| crystal | space group | case | method | result |
|---|---|---|---|---|
| AgMgInS3 | Cm | - | DFT (PBEsol) | lowest zone-center optical phonon frequency (negative if imaginary) 39.19 cm⁻¹ |
| Hf2Cr3Mn | R-3m | under uniaxial strain of +3.6% in the [11-20] direction, other dimensions fixed | LDA (VWN) | near-Fermi-level density of states (DOS, window half-width ≈ 0.2 eV) 0.742 states/eV per atom |